compound; symmetry; case; functional; remark; result; expt.
Si2N2O (disilicon dinitride oxide); -; slab model of the (110) surface, roughly 14 Å in thickness, outermost N sites occupied by Sb; HSE06@PBE; -; theoretical energy gap 1.23 eV; -
Sr4Sc2TaNbO12; I4/mmm; -; PBEsol; doubtful; m_h* (harmonic average over directions) 1.531 m0; -
Hf3S4Se2; P-3m1; As replacing Se, site fraction 1/8; LDA; doubtful; "net μ_spin per cell 0.423 μB; largest atomic spin magnetic moment 0.171 μB"; -
Pt4Te5S3; P3m1; -; r²SCAN+D3(BJ)-ATM+SOC; doubtful: it includes the strain energy of another functional's geometry; PtS2–PtTe2 mixing energy (P-3m1 endmembers as reference) 56.90 meV/atom; -
MgAg; R-3m; (11-20) face, 8.9 Å thick film; EAM (force field); -; surface energy γ 0.69 J/m²; -
HfZrN2Cl2; -; neutral missing N atom (next to 3 Hf and 1 Zr) in a sheet, supercell size: 24 atoms; HSEsol; doubtful; "net μ_spin per cell 0.500 μB; largest atomic spin magnetic moment 0.054 μB"; -
Si4GeC3; P-43m; N replacing C, 8.33% N-doped; revTPSS; -; density of electronic states g(E) within roughly 0.4 eV on either side of the Fermi level 0.063 states/eV per atom; -
MgCuO2; P21/m; In substituting for Cu (site 2 of 2), 1 in 8; r2SCAN; -; "theoretical width of the largest electronic gap close to E_F 1.118 eV; theoretical E_gap (HOMO-LUMO) 0.000 eV"; -
Ti4HfRuC2N4; C2; -; PBEsol; doubtful: it relaxed to a cell whose proportions differ from the given one's by over 8%; average volume per atom 9.9 Å3/atom; -
YSc3O6; R3; -; PBE; -; "theoretical width of the largest electronic gap close to E_F 4.274 eV; theoretical E_gap (HOMO-LUMO) 4.274 eV"; -
Ga3Al2PAs4; R3m; (11-20) face, 4.0 Å thick film; PBE+D3(BJ); -; IP 5.38 eV; -
GaAlAs2; R3m; neutral Ga interstitial, 32-atom cell, from the pure elements; vdW-DF-cx; doubtful: it includes the strain energy of another functional's geometry; ΔE_f 2.59 eV; -
CaPt5; P6/mmm; Sr replacing Ca, site fraction 1/6; PBEsol; -; "unit-cell parameter a 5.326 angstrom; unit-cell parameter c 4.372 angstrom; avg. dopant–NN distance (18 neighbors) 3.339 angstrom; volumetric strain based on volume per atom 0.469 %"; -
In2TeSe; P63mc; sheet, 2 layers; HSE06; -; theoretical energy gap 1.51 eV; -
orthorhombic perovskite sodium tantalate; Pnma; (001) face, 8.3 Å thick film; PBE; -; theoretical energy gap 2.30 eV; bulk NaTaO3 (orthorhombic perovskite, Pnma): band gap = 4.0 eV
NbH (niobium monohydride); I4/mmm; (001) face, 9.8 Å thick film; LDA; doubtful: it includes the strain energy of another functional's geometry; surface energy γ 2.94 J/m²; -
SnGe; Fmmm; (100) face, 8.2 Å thick film; PBE; -; surface energy γ 0.44 J/m²; -
WMoO4; Cm; nanosheet, 1-layer slab; HSEsol; -; electron affinity (EA) 5.53 eV; -
GaAlNP; P3m1; As replacing P (next to 1 Al and 3 Ga), ε_biaxial = -1%, strain plane (0001) in the ordered-cell basis, doping level 1/8; LDA; -; "unit-cell parameter a 3.420 angstrom; unit-cell parameter c 11.45 angstrom; avg. dopant–NN distance (4 neighbors) 2.314 angstrom; volumetric strain based on volume per atom 0.411 %"; -
ScZnSi; P-6m2; Ti replacing Sc, 8.33% Ti-doped; LDA; -; density of electronic states g(E) within roughly 0.4 eV on either side of the Fermi level 0.424 states/eV per atom; -
hcp copper; -; (10-11) face, 3.9 Å thick film; PBEsol; -; surface energy γ 2.11 J/m²; Cu (Fm-3m): mean surface energy = 1.7 J/m² (solid-vapor)
TiMoN; Imma; -; PET-OMat-S (machine-learned potential); -; lowest zone-center optical phonon frequency (negative if imaginary) 128.4 cm^-1; -
Sn2PbS3; P-3m1; (10-10) face, 3.6 Å thick film; PBE; -; "nearest-neighbor distance averaged over all atoms 2.570 angstrom; height difference between the highest and lowest nuclei in the film 3.087 angstrom; shortest interatomic distance d_min 2.449 angstrom"; -
AlBN2; P3m1; (11-20) face, 8.6 Å thick film; PET-OMAD-S+D3(BJ) (machine-learned potential); -; surface energy γ 1.43 J/m²; -